Al2Ga2N2PAs [#38], 50% unlike-species pairs, Amm2 ordering / TPSS (remark: doubtful: it includes the strain energy of another functional's geometry) / formation enthalpy: -0.4 eV per atom